r2SCAN run on Pd2Al3 (P-3m1), D513 structure, in tension along [10-10], other stresses relaxed finished: stiffness of the softest long-wavelength acoustic mode at a tensile strain of 15% = 12.0 GPa